Computed values

Task: estimate the DFT (PBE) result for HfCoNi<sub>2</sub>Si<sub>4</sub> (space group Pm) (under uniaxial strain of -0.8% in the [100] direction).
Answer: lattice constant a 4.975 Å, lattice constant b 3.470 Å, lattice constant c 6.593 Å, density 7.059 g/cm³, mean distance to the nearest neighbour 2.352 Å and shortest distance from Hf to its first shell of neighbours 2.733 Å

Task: estimate the DFT (PBEsol) result for Ni<sub>3</sub>AuInBi (space group P3m1).
Answer: lattice constant a 4.423 Å, lattice constant c 5.419 Å, density 12.60 g/cm³ and mean distance to the nearest neighbour 2.630 Å